DFT results

[HSE06] InGaZnO4 (P2/m, no. 10), substitutional nitrogen impurity at the oxygen site, Ga and Zn ordered in rows, charge +1, spin 1, on the O site with 2 Ga and 2 Zn at a mean 1.99 Å, about Cs symmetry, nucleus: O with 1 Zn at 1.97 Å and 3 In at 2.17 to 2.18 Å, 2.84 Å from the atom with the most spin, mean of 2 alike (remark: this charge is never the stable one): l = 1 component of the spin population in the atom's PAW sphere = 0.070 electrons